Calculated properties

attack of OH⁻ on Si(OH)3-OGa(OH)2(H2O) (a cluster representing gallium silicate) that breaks the Si–O bond in water, 3 additional explicit water molecules, 1 M etchant, associative mechanism by r2SCAN-D4/SMD//B3LYP-D4 (remark: this method missed its lab check; the change with temperature is unreliable; the metal has fewer neighbors than in many solids, so may react far more easily than its film; the metal may hold too few waters; forms with a further bridge, which can be much lower, were left out) → base-10 logarithm of the per-bond Eyring rate in s⁻¹ at 80 °C and an etchant concentration of 1 mol L⁻¹ -1.7
step in which surface-bound cyclopentadienyl reacts with one O adatom to leave the CCHCHCHCH ring and OH bound to Ir(211) by optB88-vdW//rev-vdW-DF2 (remark: the same calculation in rev-vdW-DF2 missed its lab check) → activation energy Ea (reference: reactants adsorbed separately) 1.84 eV
*SiH3N(CH3)2 → *SiH2N(CH3)2 + *H over Mo(321) by r2SCAN+rVV10//rev-vdW-DF2 (remark: not checked against measurements) → reaction energy at infinite separation of the adsorbed species -0.85 eV
gas-phase dissociative ionization e⁻ + SiF2(NEtMe) → SiF2⁺ + NEtMe + 2 e⁻ by PBE0-D3(BJ)//ωB97X-D3(BJ) (remark: not checked against measurements) → thermodynamic threshold energy at 0 K 12.70 eV